Calculated properties

r2SCAN ΔSCF on r2SCAN+rVV10 geometries run on uncovered (111) face of CoSi2 with a terminal silicon–cobalt–silicon trilayer, surface Co atom (bonded to 7 Si, and to Hf of the adsorbate; 0.6 Å below the adsorbate-free surface's top heavy atom; one of 3 alike) beside intact adsorbed Hf(NMe2)4, adsorbed at a surface density of 0.91 × 10¹⁴ per cm² (remark: its lab check passed, but had no case like this) finished: XPS chemical shift of Co 2p3/2 from the substrate component = -0.17 eV, initial-state Co 2p3/2 chemical shift referenced to the substrate signal = -0.07 eV, final-state relaxation term in BE(Co 2p3/2) − BE(substrate Co 2p3/2) = -0.10 eV
RPBE ΔSCF on r2SCAN+rVV10 geometries run on clean Co(0001), surface Co atom (bonded to 9 Co, and to Cl of the adsorbate; 0.1 Å above the adsorbate-free surface's top heavy atom; one of 6 alike) beside intact adsorbed MoCl5, adsorbed at a surface density of 1.19 × 10¹⁴ per cm² (remark: its lab check passed, but had no case like this; at best metastable, as a reacted form is lower; about the mean of a spin-split line) finished: XPS chemical shift of Co 2p3/2 from the substrate component = -0.25 eV
r2SCAN ΔSCF on r2SCAN+rVV10 geometries run on clean Ru(0001), Co atom (bonded to 7 C, and to 2 Ru of the surface) of intact adsorbed CoCp(CO)2, adsorbed at a surface density of 0.99 × 10¹⁴ per cm² (remark: not checked against measurements; at best metastable, as a reacted form is lower; less sure for a transition metal in a compound) finished: core-level Co 2p3/2 binding-energy shift (relative to Co bonded to 7 C in gaseous CoCp(CO)2, after adding the adsorbate-free surface's work function) = -2.36 eV, initial-state part of the Co 2p3/2 shift (relative to Co bonded to 7 C in gaseous CoCp(CO)2, after adding the adsorbate-free surface's work function) = 0.90 eV, final-state (screening) part of the Co 2p3/2 shift (relative to Co bonded to 7 C in gaseous CoCp(CO)2, after adding the adsorbate-free surface's work function) = -3.26 eV
HSE06 ΔSCF on r2SCAN+rVV10 geometries run on amorphous SiO2 surface at a coverage of 4.1 OH per nm², Co atom (in a molecule with no bond to the surface; bonded to 7 C) of intact adsorbed CoCp(CO)2, adsorbed at a surface density of 0.69 × 10¹⁴ per cm² (remark: not checked against measurements; one small patch, and a learned potential made the glass; the surface is metastable, as it has a lower form; less sure for a transition metal in a compound) finished: core-level Co 2p3/2 binding-energy shift (relative to Co bonded to 7 C in gaseous CoCp(CO)2) = -0.18 eV